Calculated properties

reaction Cu(P(CH3)3)(acac)* → Cu(P(CH3)3)* + acac* on Al/Cu-terminated η2-CuAl(001) (axes b < c < a), acac: acetylacetonate by RPBE//rev-vdW-DF2 => intrinsic activation energy of the surface step, from the adsorbed reactant 0.07 eV, TS energy vs. gas-phase reactant -1.26 eV
the reaction HCOOH* → HCOO* + H* on Rh(211) precovered with 1.7 (Cp) per nm², 1.78 nm² cell by RPBE//rev-vdW-DF2 (remark: the search may have missed a lower arrangement of the layer) => intrinsic activation energy of the surface step, from the adsorbed reactant 0.34 eV, transition-state energy relative to the separately adsorbed products 1.34 eV
reaction Ru(C6H6)(tmm)* → Ru(CH2C(CH)CH2)(C6H6)* + H* on Ru(0001) precovered with 7.5 NH per nm², 1.59 nm² cell, tmm: trimethylenemethane by optB88-vdW//rev-vdW-DF2 (remark: the same calculation in rev-vdW-DF2 missed its lab check on clean surfaces' barriers; the layer has a lower arrangement that the search missed) => intrinsic activation energy of the surface step, from the adsorbed reactant 0.75 eV, ΔΔE_TS (covered − clean, each vs. gas phase) 0.93 eV
the reaction C2H4* → 2 CH2* on Ir(100) by r2SCAN+rVV10//rev-vdW-DF2 (remark: the same calculation in rev-vdW-DF2 missed its lab check) => intrinsic activation energy of the surface step, from the adsorbed reactant 1.11 eV, TS energy vs. gas-phase reactant -0.81 eV
reaction Cu(dmap)2* → Cu(CH3N(CH3)CH2C(CH3)O)(dmap)* + H* on Al-terminated θ-CuAl2(001) precovered with 16.4 H per nm², 1.83 nm² cell, dmap: 1-dimethylamino-2-propoxide by RPBE//rev-vdW-DF2 (remark: the surface itself rearranges; a bond is so stretched that an adsorbate may be little more than its pieces; the layer rearranges into a higher form than its reference, and a lower one may exist; an adsorbed state may be short-lived; it may split as it lands; the saddle has no imaginary mode on a rigid slab; may include a further rebuilding of the surface) => intrinsic activation energy of the surface step, from the adsorbed reactant 2.08 eV
*MoO2F2 → *MoOF2 + *O on Mo(110) predosed with oxygen to 10.7 atoms nm⁻², 1.12 nm² cell by r2SCAN+rVV10//rev-vdW-DF2 (remark: the same calculation in rev-vdW-DF2 missed its lab check on clean surfaces' barriers; the layer rearranges into a higher form than its reference, and a lower one may exist; the layer has a lower arrangement that the search missed; the barrier may be far too high, as the path may not begin at the reactant's lowest pose) => intrinsic activation energy of the surface step, from the adsorbed reactant 0.95 eV
surface reaction cyclo[CH(SiI3)CHCHCHCH](ads) → cyclo[CH(SiI2)CHCHCHCH](ads) + I(ads) on CoSi2(110) with mixed Co/Si termination by rev-vdW-DF2 (remark: this method missed its lab check; DFT didn't follow the whole path) => intrinsic activation energy of the surface step, from the adsorbed reactant 0.47 eV, TS energy vs. gas-phase reactant -1.29 eV
dissociation of adsorbed RuCl4 into adsorbed RuCl3 and Cl on the H-covered, Al-terminated RuAl(100) surface (16.7 H nm⁻²), 1.07 nm² cell by r2SCAN+rVV10//rev-vdW-DF2 (remark: the same calculation in rev-vdW-DF2 missed its lab check on clean surfaces' barriers; the layer rearranges into a higher form than its reference, and a lower one may exist; it may split as it lands; may be bound too weakly, as this method favours another spin) => intrinsic activation energy of the surface step, from the adsorbed reactant 0.96 eV
SiH2I2* → SiH2I* + I* on a NiSi(111) slab (Ni/Si-terminated) with a preadsorbed I coverage of 5.2 nm⁻², 1.16 nm² cell by RPBE//rev-vdW-DF2 (remark: it may split as it lands; the surface itself rearranges; the reactant is unbound in this method, so this means little) => intrinsic activation energy of the surface step, from the adsorbed reactant 2.38 eV
reaction Al(acac)I* → AlI* + acac* on Al-terminated Ni2Al3(10-11), acac: acetylacetonate by rev-vdW-DF2 (remark: this method missed its lab check) => intrinsic activation energy of the surface step, from the adsorbed reactant 1.02 eV
reaction Hf(CH3O)(MeCp)2(CH3)* → Hf(CH3O)(MeCp)2* + CH3* on Hf/N-terminated HfN(100) by optB88-vdW//rev-vdW-DF2 (remark: the same calculation in rev-vdW-DF2 missed its lab check; DFT didn't follow the whole path) => intrinsic activation energy of the surface step, from the adsorbed reactant 0.78 eV, TS energy vs. gas-phase reactant -1.74 eV
SiHCl3(ads) → SiHCl2(ads) + Cl(ads) on MoSi2(112) (tetragonal, Si termination, I precoverage 5.6 nm⁻²), 1.24 nm² cell by rev-vdW-DF2 (remark: this method missed its lab check on clean surfaces' barriers; the surface itself rearranges; the barrier may be too high, as the path starts above the reactants' lowest state; the layer rearranges into a higher form than its reference, and a lower one may exist; the search may have missed a lower arrangement of the layer) => intrinsic activation energy of the surface step, from the adsorbed reactant 1.75 eV
splitting of surface-bound NiCl2 into surface-bound NiCl and Cl on the Al/Ni-terminated (110) face of NiAl already carrying 12.8 adsorbed aluminum atoms per square nanometer, 0.94 nm² cell by optB88-vdW//rev-vdW-DF2 (remark: the same calculation in rev-vdW-DF2 missed its lab check on clean surfaces' barriers; it may split as it lands) => intrinsic activation energy of the surface step, from the adsorbed reactant 0.61 eV
the reaction AlH2(dmap)* → AlH2* + dmap* on Ni(111), dmap: 1-dimethylamino-2-propoxide by rev-vdW-DF2 (remark: this method missed its lab check; only an estimate, as no saddle converged; a reactant or product has no intact minimum; further bonds break past the saddle) => intrinsic activation energy of the surface step, from the adsorbed reactant 1.62 eV, TS energy vs. gas-phase reactant -0.76 eV
H loss from W(CH3)6* to form W(CH2)(CH3)5* and H* on the Si-terminated (112) facet of tetragonal-phase WSi2 already carrying 14.5 Si adatoms per nm², 1.24 nm² cell by r2SCAN+rVV10//rev-vdW-DF2 (remark: the same calculation in rev-vdW-DF2 missed its lab check on clean surfaces' barriers; an adsorbed state may be short-lived; the search may have missed a lower arrangement of the layer; a lower path, on which other bonds change too, may exist; the barrier may be too low, as DFT didn't follow the whole path) => intrinsic activation energy of the surface step, from the adsorbed reactant 1.98 eV
reaction Si2Cl6* → 2 SiCl3* on Ni-terminated δ-Ni2Si(100) (axes b < a < c) precovered with 1.9 CH2CHCH2 per nm², 1.05 nm² cell by optB88-vdW//rev-vdW-DF2 (remark: the same calculation in rev-vdW-DF2 missed its lab check on clean surfaces' barriers; the barrier may be too high, as the path starts above the reactants' lowest state; the layer rearranges into a higher form than its reference, and a lower one may exist) => intrinsic activation energy of the surface step, from the adsorbed reactant 1.40 eV, TS energy vs. gas-phase reactant 0.23 eV